aqueous cleavage of the Si-Si bond of Si(OH)3-SiH2BH3⁻ (a cluster model of boron-doped silicon) by HF, 1 M etchant, 3 more waters treated explicitly, associative channel by ωB97M-V/SMD//B3LYP-D4 (remark: this method missed its lab check) → electronic energy of the reactant complex relative to the separated reactants -44.2 kJ/mol, electronic energy of the first transition state relative to the separated reactants (Si-F forms) 19.7 kJ/mol, electronic energy of the intermediate relative to the separated reactants (adduct) -9.9 kJ/mol, electronic energy of the second transition state relative to the separated reactants (Si-Si breaks and 2 H transfers) 104.7 kJ/mol, electronic energy of the product complex relative to the separated reactants -178.0 kJ/mol
aqueous oxidation of the Si-H bond of Si(OSiH3)(SiH3)(OH)-H (a cluster model of silicon with oxygen) by HO2⁻, extra explicit H2O: 3, etchant: 1 mol/L, reaction type: multistep oxidation by ωB97M-V/SMD//B3LYP-D4 (remark: this method missed its lab check) → electronic energy of the reactant complex relative to the separated reactants -72.0 kJ/mol, electronic energy of the first transition state relative to the separated reactants (Si-O forms) -52.8 kJ/mol, electronic energy of the intermediate relative to the separated reactants (adduct) -74.4 kJ/mol, electronic energy of the product complex relative to the separated reactants -532.2 kJ/mol
the aqueous cleavage of the Si-C bond of Si(OH)3-CH2Si(OH)3 (a cluster model of SiC or SiCO) by OH⁻, 3 further explicit waters, etchant at 1 mol/L, associative path by ωB97M-V/SMD//B3LYP-D4 (remark: this method missed its lab check) → electronic energy of the reactant complex relative to the separated reactants -97.2 kJ/mol, electronic energy of the first transition state relative to the separated reactants (Si-O forms and H transfer) -46.9 kJ/mol, electronic energy of the intermediate relative to the separated reactants (adduct) -73.7 kJ/mol, electronic energy of the second transition state relative to the separated reactants (Si-C breaks and H transfer) 2.8 kJ/mol, electronic energy of the product complex relative to the separated reactants -193.4 kJ/mol
aqueous GeH₃-H + HF reaction (Ge-H cleavage), explicit solvation by 3 extra waters, 1 molar etchant, direct channel, not via an adduct by ωB97M-V/SMD//B3LYP-D4 (remark: this method missed its lab check) → electronic energy of the reactant complex relative to the separated reactants -13.1 kJ/mol, electronic energy of the transition state relative to the separated reactants (Ge-F forms, Ge-H breaks and 4 H transfers) 103.3 kJ/mol, electronic energy of the product complex relative to the separated reactants -8.0 kJ/mol
the aqueous oxidation of the Si-H bond of Si(OH)F2-H by H2O2, 3 further explicit waters, etchant at 1 mol/L, multistep oxidation by ωB97M-V/SMD//B3LYP-D4 (remark: this method missed its lab check) → electronic energy of the reactant complex relative to the separated reactants -32.4 kJ/mol, electronic energy of the first transition state relative to the separated reactants (Si-O forms and H transfer) -14.5 kJ/mol, electronic energy of the intermediate relative to the separated reactants (adduct) -17.3 kJ/mol, electronic energy of the second transition state relative to the separated reactants (H-O forms, Si-H breaks, O-O breaks and H transfer) 38.7 kJ/mol, electronic energy of the product complex relative to the separated reactants -495.8 kJ/mol
the aqueous cleavage of the Si-O bond of Si(OH)F2-OSi(OH)3 (a cluster model of SiO2) by HF, 3 further explicit waters, etchant at 1 mol/L, associative path by ωB97M-V/SMD//B3LYP-D4 (remark: this method missed its lab check) → electronic energy of the reactant complex relative to the separated reactants -48.8 kJ/mol, electronic energy of the first transition state relative to the separated reactants (Si-F forms) -34.0 kJ/mol, electronic energy of the first intermediate relative to the separated reactants (adduct) -68.6 kJ/mol, electronic energy of the second transition state relative to the separated reactants (H transfer) -40.4 kJ/mol, electronic energy of the second intermediate relative to the separated reactants (adduct) -49.3 kJ/mol, electronic energy of the third transition state relative to the separated reactants (Si-O breaks) -44.4 kJ/mol
the aqueous cleavage of the Ge-O bond of GeH(GeH3)2-OH (a cluster model of germanium) by HCl, 3 further explicit waters, etchant at 1 mol/L, its parts already together, associative path by ωB97M-V/SMD//B3LYP-D4 (remark: this method missed its lab check) → electronic energy of the reactant complex relative to the separated reactants -49.3 kJ/mol, electronic energy of the first transition state relative to the separated reactants (Ge-Cl forms and 2 H transfers) -29.6 kJ/mol, electronic energy of the intermediate relative to the separated reactants (adduct) -65.1 kJ/mol, electronic energy of the product complex relative to the separated reactants -66.0 kJ/mol
the aqueous cleavage of the Ge-O bond of GeH(GeH3)2-OH (a cluster model of germanium) by HF, 3 further explicit waters, etchant at 1 mol/L, associative path by ωB97M-V/SMD//B3LYP-D4 (remark: this method missed its lab check) → electronic energy of the reactant complex relative to the separated reactants -39.9 kJ/mol, electronic energy of the first transition state relative to the separated reactants (Ge-F forms and 4 H transfers) 12.3 kJ/mol, electronic energy of the intermediate relative to the separated reactants (adduct) -49.0 kJ/mol, electronic energy of the product complex relative to the separated reactants -49.4 kJ/mol
the aqueous cleavage of the Si-Si bond of SiH-Si across the dimer of a nine-atom cage cut from Si(100) and capped with H (a cluster model of silicon) by F⁻, 3 further explicit waters, etchant at 1 mol/L, associative path by ωB97M-V/SMD//B3LYP-D4 (remark: this method missed its lab check) → electronic energy of the reactant complex relative to the separated reactants -26.0 kJ/mol, electronic energy of the first transition state relative to the separated reactants (Si-F forms) 12.1 kJ/mol, electronic energy of the first intermediate relative to the separated reactants (adduct) -9.4 kJ/mol, electronic energy of the second intermediate relative to the separated reactants (with the bond broken and a new group on the center) -1.9 kJ/mol, electronic energy of the third intermediate relative to the separated reactants (with the bond broken and a new group on the center) -1.0 kJ/mol, electronic energy of the fourth transition state relative to the separated reactants (H transfer) 26.3 kJ/mol
oxidative attack of aqueous H₂O₂, together with HF, on the Si–Ge bond of the SiGe model cluster SiH₂(GeH₃)-GeH₃, 3 additional explicit water molecules, 1 M preassociated etchant, single-step oxidation by ωB97M-V/SMD//B3LYP-D4 (remark: this method missed its lab check) → electronic energy of the reactant complex relative to the separated reactants -22.3 kJ/mol, electronic energy of the transition state relative to the separated reactants (Si-O forms, Ge-O forms, Si-Ge breaks, O-O breaks and 4 H transfers) 93.4 kJ/mol, electronic energy of the product complex relative to the separated reactants -455.3 kJ/mol
aqueous cleavage of the Hf-O bond of Hf(OH)3-OAl(OH)2(H2O) (a cluster model of doped or mixed HfO2) by H2O2 (keeping its O-O bond), 3 additional explicit waters, etchant concentration 1 mol/L, via initial coordination of the entering group to the metal by ωB97M-V/SMD//B3LYP-D4 (remark: this method missed its lab check; includes the metal's uptake of water; the metal may hold too few waters; forms with a further bridge, which can be much lower, were left out) → electronic energy of the reactant complex relative to the separated reactants -146.4 kJ/mol, electronic energy of the first transition state relative to the separated reactants (Hf-O forms) -103.7 kJ/mol, electronic energy of the first intermediate relative to the separated reactants (with the bond whole and a new group other than water on the metal) -132.3 kJ/mol, electronic energy of the second transition state relative to the separated reactants (H transfer) -112.1 kJ/mol, electronic energy of the second intermediate relative to the separated reactants (with the bond whole and a new group other than water on the metal) -170.7 kJ/mol, electronic energy of the third transition state relative to the separated reactants (Hf-O forms and 3 H transfers) -121.3 kJ/mol
the aqueous oxidation of the Si-H bond of Si(SiH3)F2-H (a cluster model of silicon) by peracetic acid, 3 further explicit waters, etchant at 1 mol/L, multistep oxidation by ωB97M-V/SMD//B3LYP-D4 (remark: this method missed its lab check) → electronic energy of the reactant complex relative to the separated reactants -33.3 kJ/mol, electronic energy of the first transition state relative to the separated reactants (Si-O forms and H transfer) -18.2 kJ/mol, electronic energy of the intermediate relative to the separated reactants (adduct) -29.3 kJ/mol, electronic energy of the second transition state relative to the separated reactants (H-O forms, Si-H breaks, O-O breaks and H transfer) 23.1 kJ/mol, electronic energy of the product complex relative to the separated reactants -506.4 kJ/mol
the aqueous cleavage of the Ga-O bond of Ga(OH)F(H2O)-OGa(OH)2(H2O) (a cluster model of Ga2O3) by HCl, 3 further explicit waters, etchant at 1 mol/L, its parts already together, a path on which the metal first binds the new group by ωB97M-V/SMD//B3LYP-D4 (remark: this method missed its lab check; includes the metal's uptake of water; the metal may hold too few waters; forms with a further bridge, which can be much lower, were left out) → electronic energy of the reactant complex relative to the separated reactants -106.2 kJ/mol, electronic energy of the first transition state relative to the separated reactants (Ga-Cl forms) -87.2 kJ/mol, electronic energy of the intermediate relative to the separated reactants (with the bond whole and a new group other than water on the metal) -120.6 kJ/mol, electronic energy of the second transition state relative to the separated reactants (Ga-O breaks) -89.3 kJ/mol, electronic energy of the product complex relative to the separated reactants -111.9 kJ/mol
Si–O bond-breaking reaction in the etching of SiO₂ by aqueous OH⁻ with N(CH₃)₄⁺, modeled by the Si(OSiH₃)₂F-OSiH₃ cluster, 3 extra explicit H2O, [preassociated etchant] = 1 M, associative mechanism by ωB97M-V/SMD//B3LYP-D4 (remark: this method missed its lab check) → electronic energy of the reactant complex relative to the separated reactants -31.7 kJ/mol, electronic energy of the first transition state relative to the separated reactants (Si-O forms) -27.0 kJ/mol, electronic energy of the intermediate relative to the separated reactants (adduct) -120.8 kJ/mol, electronic energy of the second transition state relative to the separated reactants (Si-O breaks) -70.3 kJ/mol, electronic energy of the product complex relative to the separated reactants -99.3 kJ/mol
aqueous Si-O scission with HF as the etching species (Si(OSiH₃)(OH)₂-OSiH₃ cluster for SiO₂), no further explicit waters, etchant at 1 mol/L, associative path by ωB97M-V/SMD//B3LYP-D4 (remark: this method missed its lab check) → electronic energy of the reactant complex relative to the separated reactants -28.2 kJ/mol, electronic energy of the first transition state relative to the separated reactants (Si-F forms and H transfer) 50.1 kJ/mol, electronic energy of the intermediate relative to the separated reactants (adduct) -42.0 kJ/mol, electronic energy of the second transition state relative to the separated reactants (Si-O breaks and H transfer) 54.8 kJ/mol, electronic energy of the product complex relative to the separated reactants -45.5 kJ/mol
Hf–N bond scission in Hf(OH)₃-NH₂ (oxidized Hf nitride surface cluster) by aqueous HF in the presence of H₃O⁺, reactants plus 3 explicit H2O, preformed etchant complex conc. 1 M, incoming group attaches to the metal first by ωB97M-V/SMD//B3LYP-D4 (remark: this method missed its lab check; includes the metal's uptake of water; the metal may hold too few waters) → electronic energy of the reactant complex relative to the separated reactants -241.5 kJ/mol, electronic energy of the first transition state relative to the separated reactants (Hf-F forms) -212.1 kJ/mol, electronic energy of the intermediate relative to the separated reactants (with the bond whole and a new group other than water on the metal) -283.8 kJ/mol, electronic energy of the second transition state relative to the separated reactants (Hf-N breaks) -220.8 kJ/mol, electronic energy of the product complex relative to the separated reactants -287.9 kJ/mol
hydrolysis of the Hf–N bond by liquid water in the Hf(OH)₃-NHHf(OH)₃ cluster model of an oxidized hafnium nitride surface, hydrolytic cleavage in neat water with 3 additional explicit waters by ωB97M-V/SMD//B3LYP-D4 (remark: this method missed its lab check; includes the metal's uptake of water; the metal may hold too few waters; forms with a further bridge, which can be much lower, were left out) → electronic energy of the reactant complex relative to the separated reactants -228.5 kJ/mol, electronic energy of the transition state relative to the separated reactants (Hf-N breaks) -165.4 kJ/mol, electronic energy of the product complex relative to the separated reactants -266.5 kJ/mol
the aqueous cleavage of the Si-Si bond of Si(OH)3-SiH3 (a cluster model of silicon) by HF2⁻, no further explicit waters, etchant at 1 mol/L, associative path by ωB97M-V/SMD//B3LYP-D4 (remark: this method missed its lab check; with so few waters the separated reactants lie too high, so the etchant seems too reactive) → electronic energy of the reactant complex relative to the separated reactants -46.8 kJ/mol, electronic energy of the first transition state relative to the separated reactants (Si-F forms) -24.1 kJ/mol, electronic energy of the intermediate relative to the separated reactants (adduct) -40.8 kJ/mol, electronic energy of the second transition state relative to the separated reactants (Si-Si breaks and 2 H transfers) -2.6 kJ/mol, electronic energy of the product complex relative to the separated reactants -138.5 kJ/mol
the aqueous cleavage of the Si-N bond of Si(NH2)2(OH)-NHSiH3 (a cluster model of silicon nitride) by NH2O⁻, 3 further explicit waters, etchant at 1 mol/L, associative path by ωB97M-V/SMD//B3LYP-D4 (remark: this method missed its lab check) → electronic energy of the reactant complex relative to the separated reactants -74.7 kJ/mol, electronic energy of the first transition state relative to the separated reactants (Si-O forms) -33.0 kJ/mol, electronic energy of the first intermediate relative to the separated reactants (adduct) -69.1 kJ/mol, electronic energy of the second transition state relative to the separated reactants (H transfer) -16.5 kJ/mol, electronic energy of the second intermediate relative to the separated reactants (adduct) -27.3 kJ/mol, electronic energy of the third transition state relative to the separated reactants (Si-N breaks) -25.2 kJ/mol
aqueous Ta–N bond scission via acid hydrolysis with H₃O⁺ in a TaO(OH)₂-NHTaO(OH)₂ cluster representing the oxidized surface of tantalum nitride, 3 additional explicit water molecules, 1 M etchant, hydrolysis by ωB97M-V/SMD//B3LYP-D4 (remark: this method missed its lab check; includes the metal's uptake of water; the metal may hold too few waters; forms with a further bridge, which can be much lower, were left out) → electronic energy of the reactant complex relative to the separated reactants -190.6 kJ/mol, electronic energy of the transition state relative to the separated reactants (Ta-N breaks) -141.0 kJ/mol, electronic energy of the product complex relative to the separated reactants -196.4 kJ/mol
aqueous cleavage of the Ge-H bond of GeH(GeH3)2-H (a cluster model of germanium) by water (helped by HF), explicit solvation by 3 extra waters, 1 molar etchant, direct channel, not via an adduct by ωB97M-V/SMD//B3LYP-D4 (remark: this method missed its lab check) → electronic energy of the reactant complex relative to the separated reactants -29.0 kJ/mol, electronic energy of the transition state relative to the separated reactants (Ge-O forms, Ge-H breaks and H transfer) 95.5 kJ/mol, electronic energy of the product complex relative to the separated reactants -8.2 kJ/mol
attack of two HF molecules in water that cleaves the Ga–N bond of Ga(OH)₂(H₂O)-NHGa(OH)₂(H₂O) (a molecular model of GaN), reactants plus 3 explicit H2O, preformed etchant complex conc. 1 M, incoming group attaches to the metal first by ωB97M-V/SMD//B3LYP-D4 (remark: this method missed its lab check; includes the metal's uptake of water; the metal may hold too few waters; forms with a further bridge, which can be much lower, were left out) → electronic energy of the reactant complex relative to the separated reactants -110.4 kJ/mol, electronic energy of the first transition state relative to the separated reactants (Ga-F forms and H transfer) -85.1 kJ/mol, electronic energy of the first intermediate relative to the separated reactants (with the bond whole and a new group other than water on the metal) -111.7 kJ/mol, electronic energy of the second transition state relative to the separated reactants (Ga-F forms) -95.2 kJ/mol, electronic energy of the second intermediate relative to the separated reactants (with the bond whole and a new group other than water on the metal) -157.6 kJ/mol, electronic energy of the product complex relative to the separated reactants -155.1 kJ/mol
aqueous cleavage of the Si-O bond of SiF2-O in the ring SiF2O(SiH2O)4 (a cluster model of SiO2) by F⁻, 1 M etchant, 3 more waters treated explicitly, associative channel by ωB97M-V/SMD//B3LYP-D4 (remark: this method missed its lab check) → electronic energy of the reactant complex relative to the separated reactants -45.8 kJ/mol, electronic energy of the first transition state relative to the separated reactants (Si-F forms) -49.2 kJ/mol, electronic energy of the first intermediate relative to the separated reactants (adduct) -96.8 kJ/mol, electronic energy of the second transition state relative to the separated reactants (Si-O forms) -77.1 kJ/mol, electronic energy of the second intermediate relative to the separated reactants (adduct) -96.5 kJ/mol, electronic energy of the third transition state relative to the separated reactants (3 H transfers) -50.7 kJ/mol
splitting of the Si–O linkage of Si(OSiH₃)₂(NH₂)-OSiH₃ (a molecular model of silicon oxynitride) by the OH⁻ anion in aqueous media, 1 M etchant, 3 more waters treated explicitly, associative channel by ωB97M-V/SMD//B3LYP-D4 (remark: this method missed its lab check) → electronic energy of the reactant complex relative to the separated reactants -32.3 kJ/mol, electronic energy of the first transition state relative to the separated reactants (Si-O forms) -36.5 kJ/mol, electronic energy of the intermediate relative to the separated reactants (adduct) -94.4 kJ/mol, electronic energy of the second transition state relative to the separated reactants (Si-O breaks) -55.0 kJ/mol, electronic energy of the product complex relative to the separated reactants -112.6 kJ/mol